First-principles data

atomic O adsorbed on Ru(10-15) precovered with 1.2 dmbd per nm², 1.69 nm² cell, dmbd: 2,3-dimethylbutadiene; r2SCAN+rVV10//rev-vdW-DF2 (remark: the same calculation in rev-vdW-DF2 missed its lab check on clean surfaces); formation energy referenced to gas-phase H2O and H2: -0.92 eV
CHCHCCH adsorbed on Ir(100); r2SCAN+rVV10//rev-vdW-DF2 (remark: the same calculation in rev-vdW-DF2 missed its lab check); formation energy referenced to gas-phase CH4 and H2: 2.99 eV